Simulation summary

amorphous HfO<sub>2</sub> surface with an OH density of 6.7 nm⁻², reaction O-H* + ZnEt2 → O-ZnEt* + C2H6 (ZnEt2 = diethylzinc) at a full inhibitor layer of aniline (bound by aniline + OH* → C6H6N* + H2O; 4.2 per nm²), less one molecule per cell,, at a gas pressure of 10 Pa, in a 1.19 nm² simulation cell
functional: transition-state theory on r2SCAN+rVV10
remark: not checked against measurements; one patch of a glass that a learned potential made; with estimated vibrations
Arrhenius activation energy E<sub>a</sub> with the adsorbed state as initial state, T = 250 °C: 0.45 eV
log10 of the attempt frequency for reaction from the adsorbed state in s⁻¹ at 250 °C: 11.7
log10 of the rate constant from the adsorbed state in s⁻¹ at 250 °C: 7.4
lg(k<sub>rev</sub>/s⁻¹), T = 250 °C: -1.5
log10 γ (γ = reaction probability per collision) at 250 °C: -3.0

methyl-terminated amorphous SiO<sub>2</sub> with residual OH (2.8 Si-CH<sub>3</sub> and 1.4 OH per nm²), a model of SiOCH, reaction OH* + PhPO3H2 → C6H6O3P* + H2O (PhPO3H2 = phenylphosphonic acid), at a gas pressure of 10 Pa, in a 1.45 nm² simulation cell
functional: transition-state theory on optB88-vdW//r2SCAN+rVV10
remark: r2SCAN+rVV10 missed its lab check on sticking probabilities; a higher saddle may lie on the way; one patch of a glass that a learned potential made; the slab may have a lower form
Arrhenius activation energy E<sub>a</sub> with the adsorbed state as initial state, T = 250 °C: 1.11 eV
log10 of the rate constant from the adsorbed state in s⁻¹ at 250 °C: 1.6
lg(k<sub>rev</sub>/s⁻¹), T = 250 °C: 6.9
log10 γ (γ = reaction probability per collision) at 250 °C: -2.8

bare TiN(100) surface, reaction Ru(EtCp)(NC4H4) → C11H12NRu* + H* (by C-H scission, on the surface's metal atoms; Ru(EtCp)(NC4H4) = (ethylcyclopentadienyl)(pyrrolyl)ruthenium) at a full inhibitor layer of butanethiol (bound by BuSH → C4H9S* + ½ H2; 5.6 per nm²), less one molecule per cell,, at a gas pressure of 10 Pa, in a 1.78 nm² simulation cell
functional: transition-state theory on rev-vdW-DF2//r2SCAN+rVV10
remark: not checked against measurements; from a constrained structure, not a true saddle; the reference layer relaxed to a lower form; with estimated vibrations
Arrhenius activation energy E<sub>a</sub> with the adsorbed state as initial state, T = 250 °C: 4.45 eV
log10 of the rate constant from the adsorbed state in s⁻¹ at 250 °C: -29.7
log10 γ (γ = reaction probability per collision) at 250 °C: -44.1